DFT results

r2SCAN meta-GGA run on Ag14As (space group #12) finished: theoretical density = 10.05 g cm⁻³, energy above the lowest-energy combination of other phases = 30 meV atom⁻¹, cohesion energy = 2.84 eV/atom, total density of states (TDOS) at EF = 0.27 per eV per atom
r2SCAN meta-GGA run on HfV26C27 (space group #225) finished: modulus of elasticity in shear = 220 GPa, Young's modulus = 536 GPa
r2SCAN meta-GGA run on SrNbON (space group #186) finished: magnetization M = 0.00 μ_B/atom
DD-r²SCANH with spin-orbit coupling run on HgSn(BO3)2 (space group #148) finished: energy by which the lowest direct gap exceeds the band gap with the DD-r2SCANH functional = 0.23 eV